First-principles data

r2SCAN+rVV10 run on Fe6In2SnPb3 intermetallic [Imm2] (remark: not the ground state; doubtful: it includes the strain energy of another functional's geometry) finished: energy of mixing ΔE_mix (reference states: Fe3InSn2 and Fe3InPb2, both in space group P6/mmm) = 6.411 meV per atom